Simulation summary

formula & space group & case & theory & result \\
\hline
Y3GaN & Pm-3m & +1.6% uniaxial strain along [001], other dimensions held & MACE-MPA-0 (machine-learned potential) & energy relative to the unstrained cell 2.789 meV/atom; uniaxial stress, positive in tension 2.544 GPa \\
Hg6ZnS2Se5 & R3m & +1.12% shear strain between [0001] and [1-100] & PBEsol & energy relative to the unstrained cell 0.144 meV/atom; shear stress 0.154 GPa \\
ZrCuSn & P6₃mc & +1.5% (0001) biaxial strain & PET-OMAD-S (machine-learned potential) & energy relative to the unstrained cell 5.714 meV/atom; mean in-plane stress, positive in tension 3.271 GPa \\
BeCdSe₂ & Cm & -1.5% (010) biaxial strain & r2SCAN & energy relative to the unstrained cell 4.011 meV/atom; mean in-plane stress, positive in tension -1.933 GPa \\
Ge₂As₂Te₅ & P3̄m1 & -2.4% (101̄0) biaxial strain & r2SCAN+rVV10 & energy relative to the unstrained cell 8.550 meV/atom; mean in-plane stress, positive in tension -2.182 GPa \\
Ga₃AlPSb₃ & Cm & +1% (010) biaxial strain & PBEsol & energy relative to the unstrained cell 1.981 meV/atom; mean in-plane stress, positive in tension 1.178 GPa \\
RbLiGa₂S₄ & I4̄ & +1% (100) biaxial strain & PBEsol & energy relative to the unstrained cell 0.754 meV/atom; mean in-plane stress, positive in tension 0.513 GPa \\
GaS & R3̄m & applied [11̄00]–[0001] shear of +2.25% & rev-vdW-DF2 & energy relative to the unstrained cell 0.317 meV/atom; shear stress 0.195 GPa \\
CdAs₂ & I4₁22 & -1% (001) biaxial strain & PET-MAD-S 1.6 (machine-learned potential) & energy relative to the unstrained cell 1.001 meV/atom; mean in-plane stress, positive in tension -0.626 GPa \\
GaAlP2 & R-3m & +3% biaxial strain in the (0001) plane & PBEsol & energy relative to the unstrained cell 18.95 meV/atom; mean in-plane stress, positive in tension 4.794 GPa \\
MgZn₂O₃ & I4̄m2 & -2.25% (110) biaxial strain, out-of-plane dimension fixed & PET-MAD-S 1.6 (machine-learned potential) & energy relative to the unstrained cell 11.17 meV/atom; mean in-plane stress, positive in tension -7.054 GPa \\
BeZnSTe & R3m & +1.6% uniaxial strain along [0001], other dimensions held & r2SCAN & energy relative to the unstrained cell 2.291 meV/atom; uniaxial stress, positive in tension 2.225 GPa \\
RbTlCuAuI₄ & C2 & +1% [100] uniaxial strain, lateral dimensions fixed & PBEsol & energy relative to the unstrained cell 0.285 meV/atom; uniaxial stress, positive in tension 0.240 GPa \\
LaCu₂InO₄ & P3̄m1 & +3% (0001) biaxial strain, out-of-plane dimension fixed & PBEsol & energy relative to the unstrained cell 18.23 meV/atom; mean in-plane stress, positive in tension 5.733 GPa \\
inverse Heusler Mn₂RuSn & F4̄3m & -1.5% (111) biaxial strain, out-of-plane dimension fixed & SevenNet-l3i5 (machine-learned potential) & energy relative to the unstrained cell 5.563 meV/atom; mean in-plane stress, positive in tension -3.904 GPa \\
Ba₃B₂Ti₃O₁₂ & P6̄2m & -0.8% (0001) biaxial strain & r2SCAN & energy relative to the unstrained cell 1.461 meV/atom; mean in-plane stress, positive in tension -2.332 GPa \\
tetradymite-type Bi₂Se₂Te & - & applied [11̄00]–[112̄0] shear of +3.6% & LDA & energy relative to the unstrained cell 3.878 meV/atom; shear stress 1.181 GPa \\
Pb4SeTe3 & P4/mmm & +3% biaxial strain in the (110) plane & GFN1-xTB (tight binding) & energy relative to the unstrained cell 43.84 meV/atom; mean in-plane stress, positive in tension 7.383 GPa \\
BSiPN4 & R3 & +3% biaxial strain in the (10-10) plane & r2SCAN+D4 & energy relative to the unstrained cell 30.84 meV/atom; mean in-plane stress, positive in tension 13.66 GPa \\
SnSiO₄ & Cmmm & -1.5% (001) biaxial strain & SevenNet-l3i5 (machine-learned potential) & energy relative to the unstrained cell 4.934 meV/atom; mean in-plane stress, positive in tension -5.168 GPa \\
HfMoSi₂C₄ & P3m1 & -1% (0001) biaxial strain & SevenNet-l3i5 (machine-learned potential) & energy relative to the unstrained cell 3.057 meV/atom; mean in-plane stress, positive in tension -3.844 GPa \\
InBiTa₂O₈ & P1̄ & -0.8% (001) biaxial strain & MACE-MPA-0 (machine-learned potential) & energy relative to the unstrained cell 1.079 meV/atom; mean in-plane stress, positive in tension -1.658 GPa \\
NbGa & Cmcm & -1% (010) biaxial strain & SevenNet-0 (machine-learned potential) & energy relative to the unstrained cell 2.432 meV/atom; mean in-plane stress, positive in tension -2.354 GPa \\
Cu4TiTe4 & I-42m & +1.5% uniaxial strain along [110], other dimensions held & LDA & energy relative to the unstrained cell 1.772 meV/atom; uniaxial stress, positive in tension 1.642 GPa \\
InAl₃AsSb₃ & Cm & +1% (001) biaxial strain & SevenNet-0 (machine-learned potential) & energy relative to the unstrained cell 1.224 meV/atom; mean in-plane stress, positive in tension 0.660 GPa \\
LiScPtSi & F4̄3m & +2% (001) biaxial strain & WC & energy relative to the unstrained cell 5.904 meV/atom; mean in-plane stress, positive in tension 3.272 GPa \\
KNaTeBr₆ & P312 & +1% [112̄0] uniaxial strain & PET-OMat-S (machine-learned potential) & energy relative to the unstrained cell 0.116 meV/atom; uniaxial stress, positive in tension 0.092 GPa \\
Al2CO & P-4m2 & -2% biaxial strain in the (001) plane & r2SCAN & energy relative to the unstrained cell 7.205 meV/atom; mean in-plane stress, positive in tension -5.197 GPa \\
B19 TiAu martensite & - & +0.5% (001) biaxial strain & EAM (force field) & energy relative to the unstrained cell 0.394 meV/atom; mean in-plane stress, positive in tension 0.677 GPa \\
wurtzite InN & P63mc & -1.6% uniaxial strain along [11-20] & vdW-DF2 & energy relative to the unstrained cell 1.987 meV/atom; uniaxial stress, positive in tension -2.252 GPa \\
Mg₂CdZnO₄ & I4̄2m & +1.6% (001) biaxial strain & MACE-MPA-0+D3(BJ) (machine-learned potential) & energy relative to the unstrained cell 1.412 meV/atom; mean in-plane stress, positive in tension 1.069 GPa \\
zinc-blende BeSe & F-43m & -1.6% biaxial strain in the (110) plane & PBEsol & energy relative to the unstrained cell 5.403 meV/atom; mean in-plane stress, positive in tension -2.990 GPa \\